First-principles data

Calculations on one O atom on a free-standing hexagonal BN monolayer with two adjacent atoms missing (at the landing position) with rev-vdW-DF2 on r²SCAN+rVV10 geometries yield a largest antiparallel local magnetic moment (magnitude, within the PAW sphere) of 0.52 μ_B and a m<sub>max</sub> in the PAW sphere of 0.52 μ_B.